First-principles data

| Formula | Symmetry | System | Method | Remark | Result |
|---|---|---|---|---|---|
| Ca2SnZrO6 | Fm-3m | - | GGA-PBEsol | doubtful | theoretical band gap 3.77 eV |
| Al2SbAs | P3m1 | - | PBE+D3(BJ) | - | volume 25.9 Å³/atom |
| ZrMnSi2 | Pmn2_1 | - | GGA-PBEsol | - | density of states within about 0.2 eV of the Fermi level 0.423 states/eV per atom; spin polarisation near the Fermi level 48.16 %; largest spin moment on one atom 1.103 μB |
| SbBAs2 | P-3m1 | - | rev-vdW-DF2 | without LO-TO splitting | top optical phonon 770 cm-1 |
| InScO3 | P3m1 | -2.4% biaxial strain in the (11-20) plane | HSE | - | theoretical band gap 3.68 eV |
| HfZr2SiO8 | P-4m2 | - | GGA-PBEsol | - | mean electron mass 0.40 m_e |
| Cs4MgAs2Cl12 | R-3m | - | DFT-LDA | doubtful: it includes the strain energy of another functional's geometry | energy of formation -1.72 eV/atom |
| HgSiNP | P3m1 | uniaxial strain ∥ [11-20]: +1.5%, transverse dimensions constant | GGA-PBE | - | lowest optical phonon at the zone centre (negative if imaginary) 61.47 cm⁻¹ |
| PdCu7In4 | P-3m1 | - | GGA-PBEsol | - | volume 14.7 Å³/atom |
| ordered CuTa0.5Nb0.5S3 | Pmc2_1 | under uniaxial strain of +1.6% in the [010] direction | r2SCAN0 | - | theoretical band gap 1.95 eV |
| SrAl6HfO12 | C2 | - | GGA-PBE | - | hole mass (harmonic mean over directions) 3.140 m_e |
| ZrPt3Si3Ge | Pm | +2% equibiaxial strain in (001) | GGA-PBE | - | density of states within about 0.2 eV of the Fermi level 0.389 states/eV per atom |
| TiVC2 | R-3m | -3% equibiaxial strain in (11-20) | GGA-PBE | doubtful | energy relative to the unstrained cell 34.87 meV/atom |
| Sc2GaN3 | C2/c | - | GGA-PBE | - | density 5.057 g/cm³; mean distance to the nearest neighbour 2.198 Å; lattice constant a 5.416 Å; lattice constant b 9.480 Å; lattice constant c 5.451 Å; β of the conventional cell 108.8 ° |
| Ti3Mo3Ga4 | Amm2 | - | GGA-PBE | - | energy of formation -0.26 eV/atom |
| ordered Sn0.5Ge0.5O2 | Cmmm | under uniaxial strain of +1% in the [100] direction | AM05 | - | lowest optical phonon at the zone centre (negative if imaginary) 65.25 cm⁻¹ |